Computed values

intermediate of the gas-phase reaction HN(CH3)2 + Si(OH)3(Si(OH)3) → SiH(OH)3 + Si(OH)3(N(CH3)2), singlet, whose only reacting bonds are the old H-N and the new Si-N; second reactant: a molecular model of an oxygen vacancy, which is an Si-Si bond; surface modeled: silica / ωB97X-D3(BJ) / Si-N distance (bond that the reaction forms) 1.83 Å / Si-N Mayer bond order (bond that the reaction forms) 0.81
gas-phase dissociative ionization e⁻ + W(iPr)F5 → W(iPr)F4⁺ + F + 2 e⁻ / B2GP-PLYP-D3(BJ)//ωB97X-D3(BJ) (remark: not checked against measurements) / thermochemical threshold energy at 0 K 12.26 eV
dissociative attachment (e + Si(CF₃) → CF₃⁻ + Si, gas phase) / B2GP-PLYP-D3(BJ)//ωB97X-D3(BJ) (remark: not checked against measurements) / thermochemical threshold energy at 0 K 1.10 eV
bixbyite In2O3 (space group Ia-3), N on O's site next to interstitial H, charge +1, spin 1/2, about C1 symmetry, nucleus: In with 5 O at 2.15 to 2.23 Å and 1 N at 2.19 Å, 2.19 Å from the atom with the most spin / HSE06 hybrid DFT (remark: this charge is never the stable one) / net spin on the atom (in its Voronoi cell) -0.006 electrons / net s spin on the atom (in its PAW sphere) -0.006 electrons / net p spin on the atom (in its PAW sphere) -0.005 electrons / net d spin on the atom (in its PAW sphere) 0.001 electrons